compound; symmetry; method; incompressibility [GPa]
Ga5NPAs3; Cm, #8; PBEsol; 83